non-crystalline HfO2 with 6.7 surface OH groups per square nanometer, reaction C7H8N* + H* → toluidine at a full inhibitor layer of p-toluidine (bound by toluidine + OH* → C7H8N* + H2O; 4.2 per nm²), in-plane cell area 1.19 nm² | transition-state theory on r²SCAN+rVV10 (remark: this method missed its lab check on layers' densities and losses; one patch of a glass that a learned potential made) | Arrhenius activation energy of the forward reaction at 250 °C 0.56 eV | log10(A/s⁻¹) for the forward reaction at 250 °C 13.0 | 250 °C rate constant in the forward direction, as log10(k/s⁻¹) 7.6 | log10(k_−1/s⁻¹) for the reverse step at 250 °C 11.1 | −kB d ln k_des/d(1/T) of the gaseous product at 250 °C 1.10 eV | log10 of the product desorption prefactor in s⁻¹ (250 °C) 19.0
H–Si(110) (every top-layer Si singly H-terminated), reaction Ru(dmbd)(CO)3 → Ru(dmbd)(CO)2* + CO (Ru(dmbd)(CO)3 = tricarbonyl(2,3-dimethylbutadiene)ruthenium), cell footprint 1.25 nm², gas pressure set to 10 Pa | transition-state theory on rev-vdW-DF2//r²SCAN+rVV10 (remark: this method missed its lab check on sticking probabilities) | log10 of net reaction events per site per second at 150 °C, disregarding competing reactions -15.0 | log10 of net reaction events per site per second at 250 °C, disregarding competing reactions -12.2 | log10 of net reaction events per site per second at 350 °C, disregarding competing reactions -10.3 | log10 of net reaction events per site per second at 450 °C, disregarding competing reactions -8.9
bare Ru(0001) surface, reaction Ru(tmm)(CO)3 → Ru(tmm)(CO)2* + CO* (Ru(tmm)(CO)3 = tricarbonyl(trimethylenemethane)ruthenium) at a full inhibitor layer of imidazole (bound by imidazole → C3H3N2* + ½ H2; 4.4 per nm²), in-plane cell area 1.57 nm² | optB88-vdW//r²SCAN+rVV10 (remark: not checked against measurements; the inhibitors move aside, over an unknown barrier) | reaction energy before product desorption, relative to the separated reactants -0.70 eV
wz-CoO(0001) with 5.7 bridging OH nm⁻², as a model of the native oxide on cobalt, tetrakis(dimethylamido)hafnium adsorbed on a full inhibitor layer of bis(dimethylamino)dimethylsilane (bound by SiMe2(NMe2)2 + H* → SiC4H12N* + C2H7N; 2.8 per nm²), cell footprint 1.40 nm², gas pressure set to 10 Pa | transition-state theory on r²SCAN+rVV10 (remark: not checked against measurements; with estimated vibrations) | log10(θ) at adsorption-desorption equilibrium for the intact molecule, 250 °C, reactions ignored -9.8
amorphous SiO2 with 4.1 OH per nm², reaction O-H* + HfCl4 → O-HfCl3* + HCl at a full inhibitor layer of phenylphosphonic acid (bound by PhPO3H2 + OH* → PC6H6O3* + H2O; 3.4 per nm²), less one molecule per cell,, 1.45 nm² cell, gas at 10 Pa | transition-state theory on HSE06-D3(BJ)//r²SCAN+rVV10 (remark: not checked against measurements; one patch of a glass that a learned potential made; the slab has a lower form; with estimated vibrations) | log10 of net reaction events per site per second at 150 °C, disregarding competing reactions -6.8 | log10 of net reaction events per site per second at 250 °C, disregarding competing reactions -3.0 | log10 of net reaction events per site per second at 350 °C, disregarding competing reactions -0.4
bare TiN(100), reaction [C7H5O2]* + MoCl5 → Cl* + [C7H5O2]MoCl4* at a full inhibitor layer of benzoic acid (bound by PhCOOH → C7H5O2* + ½ H2; 5.6 per nm²), 1.78 nm² cell, gas at 10 Pa | transition-state theory on rev-vdW-DF2//r²SCAN+rVV10 (remark: not checked against measurements; each molecule is taken to wait as the bound ion; from a constrained structure, not a true saddle; its electronic state is in doubt; the adsorbed precursor is ionized, so this holds only at about one per cell; the final products' energy is unknown; with estimated vibrations) | log10 of net reaction events per site per second at 250 °C, disregarding competing reactions -82.5 | log10 of net reaction events per site per second at 400 °C, disregarding competing reactions -63.2 | log10 of net reaction events per site per second at 550 °C, disregarding competing reactions -52.0
bare TiC(100), Mo(CO)6 adsorbed, 1.21 nm² cell, gas at 10 Pa | transition-state theory on r²SCAN+rVV10 (remark: not checked against measurements) | log10(θ) at adsorption-desorption equilibrium for the intact molecule, 250 °C, reactions ignored -2.0
bare W(110) surface, reaction Hf(OiPr)4 → Hf(OiPr)3* + OiPr* (Hf(OiPr)4 = tetraisopropoxohafnium) at a full inhibitor layer of butanethiol (bound by BuSH → C4H9S* + ½ H2; 6.1 per nm²), in-plane cell area 1.48 nm² | r²SCAN+rVV10 (remark: not checked against measurements; a structure isn't fully relaxed; from a constrained structure, not a true saddle) | transition-state level, with the zero of energy at the separated reactants 8.38 eV | transition-state energy relative to the adsorbed state 9.10 eV | ETS(inhibited) − ETS(uninhibited), each at its best site 11.86 eV
bare Cu(111) surface, reaction [C2H2N3]* + Ru(tmm)(CO)3 → [C2H2N3]Ru(tmm)(CO)2* + CO (Ru(tmm)(CO)3 = tricarbonyl(trimethylenemethane)ruthenium) at a full inhibitor layer of 1,2,4-triazole (bound by triazole → C2H2N3* + ½ H2; 5.4 per nm²), less one molecule per cell,, in-plane cell area 1.48 nm² | rev-vdW-DF2//r²SCAN+rVV10 (remark: not checked against measurements; a spectator ligand has slipped on or left its metal; an unconfirmed saddle; its electronic state is in doubt; the top may be a constrained point on the way into the layer) | transition-state level, with the zero of energy at the separated reactants 1.00 eV | transition-state energy relative to the adsorbed state 1.43 eV
amorphous WO3 with 4.1 OH per nm² (a model of tungsten's native oxide), carrying the product of O-H* + Ru(EtCp)(dmpd) → O-Ru(EtCp)* + Hdmpd, reaction Ru(EtCp)* + H2 → RuH(EtCp)* + H* (with that H on an atom that held the fragment), 1.46 nm² cell | r²SCAN+rVV10 (remark: one patch of a glass that a learned potential made; the precursor's own reaction is doubtful; the reference surface relaxed to a lower form) | d_H-O (new bond, product state) 0.97 Å | d_Ru-H (new bond, product state) 1.59 Å
bare Cu(111) versus amorphous SiO2 with 4.1 OH per nm², initial uptake of bis(hexafluoroacetylacetonato)copper with no inhibitor, precursor at 10 Pa | transition-state theory on rev-vdW-DF2//r²SCAN+rVV10 (no better than guessing on published processes) (remark: this method missed its lab check on sticking probabilities; first steps on ideal surfaces, not a film's selectivity; one patch of a glass that a learned potential made; the slab has a lower form; this approach missed its lab check on selectivity; uptake on Cu(111) may be too high) | log10 of the Cu(111)/SiO2 uptake rate ratio at 150 °C 4.7
bare Mo(110) surface, reaction [C4H12O3Si]* + Mo(CO)6 → [C4H12O3Si]Mo(CO)5* + CO at a full inhibitor layer of butyltrihydroxysilane (bound by Si(nBu)(OH)3 → SiC4H11O3* + ½ H2; 5.2 per nm²), less one molecule per cell,, in-plane cell area 1.54 nm² | r²SCAN+rVV10 (remark: not checked against measurements; from a constrained structure, not a true saddle; the reference layer relaxed to a lower form) | transition-state level, with the zero of energy at the separated reactants 4.50 eV | transition-state energy relative to the adsorbed state 4.97 eV